First-principles data

When MnFe6Pt3Ni4 (P4mm) is calculated with PET-OMat-S (machine-learned potential), the elastic constant C44 is 116.6 GPa and the Poisson's ratio (Hill average) is 0.283.

When SnAg2InBi (P3m1) is calculated with PET-MAD-S 1.6 (machine-learned potential), the elastic constant C44 is 16.66 GPa, the highest zone-centre vibration of the computed cell is 145.8 cm⁻¹, the Poisson's ratio (Hill average) is 0.401, the longitudinal speed of sound in a polycrystal is 2.806 km/s, the transverse speed of sound in a polycrystal is 1.141 km/s and the elastic Debye temperature is 130.9 K.

We ran PET-MAD-S 1.6 (machine-learned potential) on CsAuH3 (I4/mmm) and found that its elastic constant C44 is 12.11 GPa, its Poisson's ratio (Hill average) is 0.238, its longitudinal speed of sound in a polycrystal is 2.208 km/s, its transverse speed of sound in a polycrystal is 1.295 km/s and its elastic Debye temperature is 162.3 K.

We ran PET-OMat-S (machine-learned potential) on Ca5Mg4Y (P4/mmm) and found that its elastic constant C44 is 23.02 GPa, its Poisson's ratio (Hill average) is 0.287, its longitudinal speed of sound in a polycrystal is 4.537 km/s, its transverse speed of sound in a polycrystal is 2.480 km/s and its elastic Debye temperature is 258.4 K.

When Ga3Al2N2P3 (I-4m2) is calculated with MACE-MPA-0 (machine-learned potential), the elastic constant C44 is 61.09 GPa, the Poisson's ratio (Hill average) is 0.311, the Vickers hardness (empirical estimate) is 6.649 GPa, the longitudinal speed of sound in a polycrystal is 6.409 km/s, the transverse speed of sound in a polycrystal is 3.355 km/s and the elastic Debye temperature is 440.6 K.

When Co4PtNi (P6/mmm) is calculated with EAM (force field), the elastic constant C44 is 30.25 GPa, the Poisson's ratio (Hill average) is 0.365, the longitudinal speed of sound in a polycrystal is 4.954 km/s, the transverse speed of sound in a polycrystal is 2.287 km/s and the elastic Debye temperature is 340.1 K.

We ran MACE-MPA-0 (machine-learned potential) on Sr3PdAl3Ge2 (P-62m) and found that its elastic constant C44 is 42.98 GPa, its highest zone-centre vibration of the computed cell is 232.7 cm⁻¹, its Poisson's ratio (Hill average) is 0.273, its longitudinal speed of sound in a polycrystal is 4.256 km/s, its transverse speed of sound in a polycrystal is 2.379 km/s and its elastic Debye temperature is 274.7 K.

We ran PET-OMat-S+D3(BJ) (machine-learned potential) on SrThCl6 (R-3) and found that its elastic constant C44 is 10.33 GPa, its Poisson's ratio (Hill average) is 0.313, its longitudinal speed of sound in a polycrystal is 2.724 km/s, its transverse speed of sound in a polycrystal is 1.420 km/s and its elastic Debye temperature is 150.2 K.